DFT results

- Mo6C5 (space group P6_3/mmc): r2SCAN density 8.79 g/cm^3, energy relative to the most stable decomposition products 57 meV atom⁻¹, E_coh 6.63 eV per atom, density of states at the Fermi level 0.27 per eV per atom
- CeTbSe3 (space group Fddd): r2SCAN density 5.58 g/cm^3, energy relative to the most stable decomposition products 15 meV atom⁻¹
- SbTeSe4 (space group P2/m): r2SCAN+D4 density 5.76 g/cm^3, energy relative to the most stable decomposition products 44 meV atom⁻¹, density of states at the Fermi level 0.40 per eV per atom
- CsLa3Ir3Si10 (space group Cmcm): r2SCAN density 6.81 g/cm^3, energy relative to the most stable decomposition products 49 meV atom⁻¹, E_coh 5.50 eV per atom, density of states at the Fermi level 0.31 per eV per atom